Calculated properties

[DFT (r2SCAN)] Ta₃B₂ (P4/mbm, No. 127), Zn-on-Ta substitution (Zn_Ta) (6-fold site), 1-in-18 replacement: DOS near E_F (about ±0.4 eV) = 0.307 states/eV per atom
[r2SCAN+D3(BJ)] stannite-type Cu₂HgSiTe₄, Au-on-Cu substitution (Au_Cu), 1-in-8 replacement: substitution energy E_sub = 0.4 eV